InNbWN4 in P4/nmm was studied in DFT (r2SCAN), where its formation enthalpy equals -0.33 eV/atom.

CaZrSe3 (calcium zirconium selenide) in P2/m was studied in r2SCAN+rVV10, where its formation enthalpy equals -1.85 eV/atom.

Within r2SCAN+rVV10, LaHf3As4 in P-6m2 is found to have a formation enthalpy of -1.31 eV/atom.

Within DFT (r2SCAN), ZrNbGe in I4/mmm is found to have a formation enthalpy of -0.78 eV/atom.

Within DFT (r2SCAN), IrSiO4 in P1 is found to have a formation enthalpy of -1.91 eV/atom.

Within DFT (r2SCAN), BaPdAl2O5 in C2 is found to have a formation enthalpy of -2.65 eV/atom.

ThTi6N2 in C2/m was studied in DFT (r2SCAN), where its formation enthalpy equals -0.80 eV/atom.

Ca2Ag2SiO5 in P4/nbm was studied in DFT (r2SCAN), where its formation enthalpy equals -2.09 eV/atom.

Within r2SCAN+U, MnO2 in Fd-3m is found to have a formation enthalpy of -1.77 eV/atom. Experimentally, MnO2 (phase not stated) has a formation enthalpy of -520 kJ/mol, or -1.796 eV/atom (298 K).

Sc4Fe2NiBe in R-3m was studied in DFT (PBEsol), where its formation enthalpy equals -0.21 eV/atom.

VWCu2 in I4/mmm was studied in DFT (r2SCAN), where its formation enthalpy equals 0.16 eV/atom.

Within r2SCAN+rVV10, SrBiNbO5 in Pnma is found to have a formation enthalpy of -2.65 eV/atom.

TaGe9 in P-31m was studied in DFT (r2SCAN), where its formation enthalpy equals 0.26 eV/atom.

Within DFT (r2SCAN), Ge2N in P2_1 is found to have a formation enthalpy of -0.01 eV/atom.

MgNiFeSnSe4 in P21/m was studied in r2SCAN+rVV10, where its formation enthalpy equals -0.61 eV/atom.

AgScMoO5 in P2_12_12_1 was studied in DFT (r2SCAN), where its formation enthalpy equals -2.27 eV/atom.

ZnSnO in R3m was studied in r2SCAN+rVV10, where its formation enthalpy equals -1.06 eV/atom.

Within DFT (PBEsol), TiSn3Sb5 in P-43n is found to have a formation enthalpy of -0.13 eV/atom.

Within DFT (r2SCAN), NaSr2TcO6 in P2_1/c is found to have a formation enthalpy of -2.33 eV/atom.

Ba13Nb6Mo10O48 in C2 was studied in DFT (PBEsol), where its formation enthalpy equals -2.66 eV/atom.

SrAcFeTaO6 in P1 was studied in r2SCAN+U, where its formation enthalpy equals -3.16 eV/atom.

orthorhombic SrRhO3 was studied in DFT (PBEsol), where its formation enthalpy equals -1.73 eV/atom.

Within r2SCAN+U, SrBiCoSbO6 in P2_1 is found to have a formation enthalpy of -1.90 eV/atom.

Within DFT (r2SCAN), Ni7Ge in Fm-3m is found to have a formation enthalpy of -0.10 eV/atom.

Mg2Ti3 in I4/mmm was studied in DFT (r2SCAN), where its formation enthalpy equals 0.08 eV/atom.

K2AuBi in Cmcm was studied in r2SCAN+rVV10, where its formation enthalpy equals -0.49 eV/atom.

Within DFT (r2SCAN), YPdRuO5 in P2_1/m is found to have a formation enthalpy of -1.79 eV/atom.

Within r2SCAN+rVV10, FeSc2TaS6 in P312 is found to have a formation enthalpy of -1.48 eV/atom.

CuSn2Bi3 in P3m1 was studied in r2SCAN+rVV10, where its formation enthalpy equals 0.05 eV/atom.

Within DFT (r2SCAN), CrCoIrPdPtZn3 in Pmma is found to have a formation enthalpy of -0.35 eV/atom.

BiSb2Se5 in C2/m was studied in r2SCAN+rVV10, where its formation enthalpy equals -0.29 eV/atom.

Cu2RhTiO6 in Ibca was studied in DFT (r2SCAN), where its formation enthalpy equals -1.52 eV/atom.